Formula; Space group; Functional; Result
monoclinic B₂CN₂; Pm; r2SCAN+rVV10; formation energy -1.06 eV/atom
KSnN; P63mc; r2SCANh; total magnetic moment per atom 0.00 μB/atom